Task: estimate the PBEsol result for Ra2TeF2 (I4/mmm, tetragonal).
Answer: minimum optical phonon frequency ω_min at the Γ point (imaginary modes negative) 60.26 cm-1

Q: What does PBEsol give for a neutral vacant Pd site (next to 4 Ag and 8 Pd) in AgAuPd6 (P4/mmm, tetragonal) (supercell size: 32 atoms, reference: pure elements)?
A: The E_form is 1.40 eV.

Q: What does PBEsol give for AlInO3 (R3c, rhombohedral)?
A: The volume per atom is 10.2 Å^3/atom.

Q: What does PBEsol give for Ba substituting for La in La2ScIr4Ga3 (C222) (1 in 6)?
A: The ΔE_sub is 1.24 eV.

Q: What does r²SCAN+rVV10 give for Ga substituting for Zr in ZrGeO4 (I41/a) (1 in 8)?
A: The net spin magnetization integrated over the cell is 1 μ_B and the maximum atom-resolved spin moment is 0.075 μ_B.

Q: What does MACE-MPA-0+D3(BJ) (machine-learned potential) give for Zn5HgSe2Te4 (P3, trigonal)?
A: The E_form is -0.40 eV per atom.

Q: What does rMS-RPBEl give for a neutral Ti vacancy (site 1 of 2) in Ti4CuGaN2 (P-6m2) (32-atom cell, from the pure elements) (remark: doubtful: it includes the strain energy of another functional's geometry)?
A: The E_form is 3.46 eV.

Q: What does PBEsol+SOC give for IrZrAs (P31m, trigonal)?
A: The electronic DOS in a window of about ±0.4 eV centered on the Fermi energy is 0.604 states/eV per atom.

Task: estimate the r²SCAN-L result for a Sc substitutional on Ti (site 1 of 3) in Ta3Ti5C4 (R3m, rhombohedral) (substituted fraction x = 1/20) (remark: doubtful: it includes the strain energy of another functional's geometry).
Answer: ΔE_sub 0.36 eV

Task: estimate the LDA result for a (110)-oriented surface of InBi3Te6 (Cmc21, orthorhombic) (slab thickness = 9.6 Å).
Answer: conduction band minimum below the vacuum level 4.75 eV

Q: What does r²SCAN give for a Sc substitutional on Zr in CoRhZr4 (I422, tetragonal) (substituted fraction x = 1/16)?
A: The unit cell dimension a is 6.401 Å, the c-axis lattice parameter is 5.624 Å, the average distance from the dopant site to its 15 nearest neighbors is 3.214 Å and the lattice volume change on a per-atom basis is 0.184 %.

Task: estimate the r²SCAN result for the neutral N self-interstitial in LaBaNO (Pmc21, orthorhombic) (supercell size: 32 atoms, reference: pure elements) (remark: doubtful: it relaxed to a cell whose proportions differ from the given one's by over 8%).
Answer: E_form 0.25 eV

Q: What does r²SCAN give for a (11-20)-oriented surface of WNbHfC3 (P3m1, trigonal) (slab thickness = 7.9 Å)?
A: The electronic DOS in a window of about ±0.2 eV centered on the Fermi energy is 0.323 states/eV per atom.

Q: What does TM give for a neutral Ga-on-Ge antisite in Pt6GaGe (I-42m) (32-atom cell, from the pure elements) (remark: doubtful: it includes the strain energy of another functional's geometry)?
A: The E_form is -0.42 eV.

Task: estimate the r²SCAN+SOC result for a Bi substitutional on Sn (site 2 of 4) in Sn4GeSi7 (P1, triclinic) (substituted fraction x = 1/12) (remark: doubtful: it includes the strain energy of another functional's geometry).
Answer: ΔE_sub 0.96 eV

Task: estimate the MACE-MPA-0 (machine-learned potential) result for Sn2In3PtY3 (P-62m, hexagonal).
Answer: minimum optical phonon frequency ω_min at the Γ point (imaginary modes negative) 53.48 cm-1